| compound | symmetry | system | method | ionization energy [eV] |
|---|---|---|---|---|
| Ca2MgWO6 (001) | P21/c | top layer a half layer of Ca2O2, then 2 O, from the bulk band edges | r2SCAN | 4.97 |
| SrCoRuO6 (11-20) | P312 | top layer a half layer of O, then a half layer of O and O, from the bulk band edges | HSE06 | 6.55 |